[r2SCAN ΔSCF on r2SCAN+rVV10 geometries] bare Pnma-NiSi(010) (shortest cell edge along b), Si atom (in FSi; bonded to F, and to Ni and 2 Si of the surface) of reacted SiF2 (split into FSi (on Ni and Si) and F (on Si)), coverage 0.89 per nm² (remark: its lab check passed, but had no case like this; the thin slab distorts; the surface is metastable, as it has a lower form; other products may be lower): Si 2p3/2 core-level binding energy relative to EF (calibrated against one experimental peak) = 99.96 eV, Si 2p3/2 CLS relative to the substrate component = 0.40 eV, Si 2p3/2 XPS shift due to initial-state effects, measured from the substrate's own peak = 0.25 eV, ΔBE_final(Si 2p3/2) vs. substrate peak = 0.15 eV
[r2SCAN ΔSCF on r2SCAN+rVV10 geometries] O-precovered Ru(0001) (0.25 ML, hcp sites, 2×2), Cl atom (bonded to Mo, and to 2 Ru of the surface) of intact adsorbed MoOCl4, coverage 0.99 per nm² (remark: not checked against measurements; at best metastable, as a reacted form is lower): Cl 2p3/2 core-level shift (CLS) from Cl bound to Mo in gas-phase MoOCl4 after conversion to the vacuum scale by adding the adsorbate-free surface's work function = -1.82 eV, initial-state contribution to the Cl 2p3/2 core-level shift relative to Cl bonded to Mo in gas-phase MoOCl4, with the work function of the adsorbate-free surface added = 0.70 eV, Cl 2p3/2 final-state shift (screening part only) vs. Mo-bonded Cl in MoOCl4(g), after adding the adsorbate-free surface work function = -2.52 eV
[r2SCAN-D4//ωB97X-D3(BJ)] the gas-phase dissociative ionization e⁻ + TeHPh → TeH + Ph⁺ + 2 e⁻ (remark: not checked against measurements): minimum energy thermochemically required for the reaction at 0 K = 10.69 eV
[r2SCAN on HSE06 geometries] diamond cubic silicon (Fd-3m, cubic), Ti(i), charge +2, spin 1, about C3v symmetry, nucleus: Si with 4 Si at 2.35 to 2.36 Å, 5.95 Å from the atom with the most spin, mean of 3 alike: N↑ − N↓ in the atom's Voronoi cell = 0.002 electrons